Crystal & Symmetry & Theory & Result \\
\hline
A15 Mo$_{3}$Sn & Pm-3n, no. 223 & DFT (LDA) & DOS within ~0.2 eV of E$_{F}$ 0.587 states/eV per atom \\
orthorhombic ordered Sr$_{0.5}$Ca$_{0.5}$SnO$_{3}$ & Imm2, no. 44 & r²SCAN+D3(BJ) & E$_{f}$ -2.5 eV per atom \\